Calculations on tetragonal PtCuAl4 [P4/mmm] with DFT-r2SCAN yield a density of states at the Fermi energy including spin-orbit interaction of 0.35 per eV per atom and a cohesive energy with SOC of 4.49 eV atom⁻¹.